shorted thin-film capacitor of wurtzite-structured ZnO(0001) with O-terminated IrO<sub>2</sub>(101) as top and bottom electrodes, 8 cation planes thick, rutile IrO2 strained to fit the film, abrupt single-domain model
functional: r2SCAN+rVV10
remark: not checked against measurements; a band edge is near the Fermi level in r2SCAN+rVV10, so carriers may spill into the film
out-of-plane polarisation at the film centre normalised to the bulk value: 97 %

hexagonal La2O3 (P-3m1), Al on La's site next to Sr on La's site, charge 0, spin 1/2, about C1 symmetry, nucleus: La with 7 O at 2.35 to 2.76 Å, 2.75 Å from the atom with the most spin
functional: DD-PBE0 on HSE06 geometries
remark: a lower, rearranged state exists
net spin within the atom's Voronoi cell: -0.006 electrons

decomposition Al(CH<sub>3</sub>)I<sub>2</sub>* → AlI<sub>2</sub>* + CH<sub>3</sub>* on CuAl(001) in its η2 phase (Al/Cu-terminated, axes b < c < a)
functional: harmonic transition-state theory on r2SCAN+rVV10//rev-vdW-DF2
remark: the same calculation in rev-vdW-DF2 missed its lab check on barriers
log10 of the forward rate constant in s⁻¹ at 200 °C: 5.9
log10 of the forward rate constant in s⁻¹ at 300 °C: 7.0
log10 of the forward rate constant in s⁻¹ at 400 °C: 7.8
log10 of the reverse reaction rate per site in s⁻¹ at unit coverages and 300 °C: 8.9
log10 of the reactive sticking coefficient at 300 °C: 0.0

interstitial F at the coincidence interface of B20 CoSi(001) with two sheets of graphene, one solute atom per 0.77 nm², matched at 4:15 surface cells, rotated by 15°, graphene strained by 0.8% and -3%
functional: rev-vdW-DF2
remark: not checked against measurements; an idealized interface, with no sites tried inside the graphene; the interface was relaxed in a higher electronic state
energy of the solute at its most stable segregation site minus that at an interstitial site in bulk CoSi: -5.37 eV